Crystal & System & Theory & Remark & Energy of the transition state relative to the gas-phase reactant [eV] \\
\hline
reaction Ru(C6H6)(chd)* → Ru(C6H6)* + chd* on Ru(10-15) precovered with 5.9 NH per nm² & 1.69 nm² cell, chd: 1,3-cyclohexadiene & r²SCAN+rVV10//rev-vdW-DF2 & the same calculation in rev-vdW-DF2 missed its lab check on clean surfaces' barriers; the barrier may be far too high, as the path may not begin at the reactant's lowest pose; the layer rearranges into a higher form than its reference, and a lower one may exist; the search may have missed a lower arrangement of the layer; DFT didn't follow the whole path & -1.52 \\